DFT results

Calculations on the N–vacancy complex (N_O–Vac_Al) in alpha-Al₂O₃ (space group R-3c) (charge -3, spin 1/2, about C1 symmetry, nucleus: Al with 5 O at 1.85 to 2.00 Å and 1 N at 1.89 Å, 1.89 Å from the atom with the most spin) with r2SCAN on HSE06 geometries (remark: the isotropic part lacks core polarization) yield a ²⁷Al Fermi contact coupling A_iso of -30.3 MHz and a ²⁷Al dipolar hyperfine coupling b (A_∥ = a_iso + 2b) of 0.47 MHz.
Calculations on Al on the N site (Al_N) in w-AlN (charge -1, spin 1/2, about Cs symmetry, nucleus: Al with 3 N at 1.91 to 1.92 Å and 1 Al at 2.27 Å, 2.27 Å from the atom with the most spin) with r2SCAN on HSE06 geometries (remark: the isotropic part lacks core polarization) yield a ²⁷Al Fermi contact coupling A_iso of -25.5 MHz and a ²⁷Al dipolar hyperfine coupling b (A_∥ = a_iso + 2b) of -1.34 MHz.